LDA gives a neutral Sn-on-S antisite defect in 1T-stannic sulfide (under +1% of biaxial strain in the (0001) plane, 27-atom cell, Sn-rich) an E$_{form}$ of 1.38 eV.
PBEsol gives the (10-10) face of trigonal HfTa$_{2}$C$_{3}$ (hafnium tantalum carbide) (P-3m1, #164) (11.0 Å film) a specific surface energy of 4.09 J m-2.